Calculated properties

Ba6Sb3O2 [#12] was studied in r²SCAN, where its volume equals 37 Å³/atom.
Within r2SCAN+U, Ag2CuCoO4 [#10] is found to have a formation energy of -0.8 eV/atom.
In3Te2Se2 [#12] was studied in r2SCAN+rVV10, where its formation energy equals -0.5 eV/atom.
Within r²SCAN, Mg9Ge5 [#176] is found to have a shear modulus of 41 GPa and a Young's modulus of 99 GPa.
The (012) surface of MgCoAl4 [Pmma] (no spin) was studied in r²SCAN, where its surface energy equals 1.3 J/m2.
The (21-2) surface plane of Sr3Al3N5 [#2] was studied in r²SCAN, where its surface energy equals 1.2 J/m2.
Within HSE06, C2O2N2Br2 [#14] is found to have a computed least direct gap of 3.67 eV.
Within an optimally tuned hybrid (PBE-based, with a spin-orbit correction), zircon-type LuVO4 [I41/amd] is found to have a computed excess of the least direct gap over the band gap, by the optimally tuned hybrid of 0.00 eV.
The (010) surface plane of Ba(BrO3)2 [#15] was studied in r²SCAN, where its surface energy equals 0.3 J/m2.
The (001) surface plane of CsSbI4 [#15] was studied in r2SCAN+rVV10, where its surface energy equals 0.2 J/m2.
The neutral hafnium vacancy in Ba4HfTi3O12 [#107] (Hf-rich chemical potentials) was studied in r²SCAN, where its formation energy equals 14.9 eV.
Within r²SCAN, Sm3GaS6 [#58] is found to have a density of 5.53 g/cm³ and an energy above competing phases of 45 meV/atom.
Within r²SCAN, the (010) surface plane of Ba4PdTaO8 [#65] is found to have an ionization energy of 2.5 eV.
Lu2Si2O7 [P43212] was studied in DD-r2SCANH with spin-orbit coupling, where its excess of the least direct gap over the band gap by DD-r2SCANH equals 0.12 eV.
Within r2SCAN+rVV10, In5P3Te3 [#25] is found to have a volume of 30 Å³/atom.
The (111) surface of Ti3Ni20B6 [Fm-3m] (no spin) was studied in r²SCAN, where its work function equals 4.7 eV.